Calculated properties

tetragonal AgInSe₂(110) covered by cubic Cs₂PtCl₆(110)
functional: r2SCAN+rVV10 with HSE06 band edges
valence offset (film less substrate): -1.84 eV
conduction offset (film less substrate): 0.432 eV

tetragonal ZrH₂(101) deposited on trigonal SrMg₂Bi₂(101̄1)
functional: r2SCAN+rVV10
remark: this method failed a lab check: work of separation
work of separation: 0.853 J/m²

rhombohedral NiTiO₃(0001) deposited on rhombohedral RbNdSe₂(0001)
functional: r2SCAN+rVV10
work of separation: 0.713 J/m²
shortest distance across: 2.49 Å
interface dipole: 1.87 eV

cubic HfN(100) deposited on wolframite-type InNbO₄(010)
functional: r2SCAN+rVV10
remark: this method failed a lab check: work of separation
work of separation: 2.52 J/m²